Simulation summary

| Compound | Symmetry | Case | Functional | Remark | Result |
|---|---|---|---|---|---|
| CaBi intermetallic | P63/mmc | biaxial ε_∥ = -0.8%, (0001) plane | DFT (LDA) | doubtful | E_strain 1.438 meV/atom |
| titanium tin platinum sulfide (TiSnPtS6) | P3m1 | applied [1-100]–[11-20] shear of +1.8% | r2SCAN+D3(BJ) | - | E_strain 1.246 meV/atom; shearing stress (τ) 1.085 GPa |
| Pb4CdSTe4 | R3m | applied [11-20]–[1-100] shear of +1.2% | DFT-PBEsol | - | E_strain 0.279 meV/atom; shearing stress (τ) 0.245 GPa |
| Zn5S2Se2Te | R3m | biaxial ε_∥ = +3%, (10-10) plane | r2SCAN+D3(BJ) | - | E_strain 14.87 meV/atom; average of the two in-plane principal stresses (tension taken as positive) 3.488 GPa |
| AlBP2 | P3m1 | +2% uniaxial deformation along [11-20] | DFT (r2SCAN) | - | E_strain 3.605 meV/atom; σ_uniaxial (tensile > 0) 3.612 GPa |
| GaInAsSb | P3m1 | +0.75% biaxial strain in the (11-20) plane | PBE0+SOC | - | E_strain 1.332 meV/atom; average of the two in-plane principal stresses (tension taken as positive) 0.953 GPa |
| GaAl3As3Sb | P3m1 | biaxial ε_∥ = -2.4%, (0001) plane | DFT (r2SCAN) | - | E_strain 14.47 meV/atom; average of the two in-plane principal stresses (tension taken as positive) -4.105 GPa |
| In2GeTe | I-42d | +0.8% biaxial strain in the (001) plane | DFT-PBEsol | - | E_strain 0.711 meV/atom; average of the two in-plane principal stresses (tension taken as positive) 0.430 GPa |
| Ge3Si5 | R3m | +0.8% uniaxial strain along [0001] | Tersoff (force field) | - | E_strain 0.672 meV/atom; σ_uniaxial (tensile > 0) 1.286 GPa |
| Cd4MgS4Se | R3m | biaxial ε_∥ = +1.6%, (11-20) plane | r2SCAN+D3(BJ) | - | E_strain 3.576 meV/atom; average of the two in-plane principal stresses (tension taken as positive) 1.437 GPa |
| chalcopyrite CdSiAs2 | I-42d | +3% shear strain between [110] and [001] | SCAN+rVV10 | - | E_strain 2.736 meV/atom; shearing stress (τ) 1.435 GPa |
| PbCdSn2Se4 | P2/m | +0.75% uniaxial strain along [100] | hybrid DFT (HSE06) | - | E_strain 0.224 meV/atom; σ_uniaxial (tensile > 0) 0.393 GPa |
| Cu2CdGeSe3Te | Cm | +0.5% uniaxial deformation along [010] | DFT-PBEsol | - | E_strain 0.116 meV/atom; σ_uniaxial (tensile > 0) 0.295 GPa |
| indium gallium aluminum arsenide (InGa2AlAs4) | Amm2 | -3% [100] uniaxial strain, lateral dimensions fixed | r2SCAN+D4 | - | E_strain 9.342 meV/atom; σ_uniaxial (tensile > 0) -4.287 GPa |
| Si2N2O | Cmc21 | biaxial ε_∥ = -4.5%, (010) plane | DFT-PBEsol | - | E_strain 46.58 meV/atom; average of the two in-plane principal stresses (tension taken as positive) -14.01 GPa |
| MgNbVO2F8 | Cm | +3.6% uniaxial strain along [100] | rVV10 | - | E_strain 2.474 meV/atom; σ_uniaxial (tensile > 0) 1.452 GPa |